HSEsol gives tetragonal Zn2Au3Ta [P4/mmm] a volume of 16 Å³ per atom.
optPBE-vdW predicts that fluorite-type nickel disilicide (+2.25% biaxial strain in the (110) plane, other dimensions held) (remark: without LO-TO splitting) has a maximum zone-center phonon frequency (no LO-TO splitting) of 284 cm-1.
DFT (PBEsol) gives tetragonal Ru2RhTa [I-4m2] a formation enthalpy of -0.3 eV atom⁻¹.
HSE06 hybrid DFT gives cubic ZnAgHfMg [F-43m] a formation enthalpy of -0.1 eV atom⁻¹.
BEEF-vdW gives rhombohedral BiAlScLiO6 [R3] a bulk modulus B of 126 GPa.
EAM (force field) predicts that Ti2PtAgAl2 [P-6m2] has a C44 of 12.86 GPa, a VRH Poisson's ratio of 0.381, a vL (polycrystal) of 4.230 km/s, an aggregate shear-wave velocity VS of 1.857 km/s and a ΘD (elastic) of 242.2 K.
DFT (PBEsol) predicts that In4Al2PSb5 [P3m1] (+1.5% biaxial strain in the (0001) plane) has a volume of 32 Å³ per atom.
r2SCAN meta-GGA gives cubic MnMo2V [F-43m] a volume of 14 Å³ per atom.
rigid-ion Morse (force field) predicts that tetragonal ordered Ba0.8Ca0.2O [I4/m] has a polycrystalline shear modulus in the Voigt-Reuss-Hill approximation of 32.76 GPa, a Hill-averaged Young's modulus of 83.74 GPa, a C11 of 131.6 GPa, a C12 of 38.31 GPa, a C13 of 20.70 GPa and a C33 of 143.7 GPa.
vdW-DF3-opt2 gives Mg3CdTe3S [R3m] a calculated energy gap of 1.5 eV.
DD-r2SCANH gives tetragonal rubidium azide [P4/mmm] (on the lattice of KN3) a calculated energy gap of 7.1 eV.
r2SCAN meta-GGA gives tetragonal AgCuZr4 [P4/mmm] (on the lattice of Zr4AuAg) a ρ0λ along c of 30.35 10⁻¹⁶ Ω m².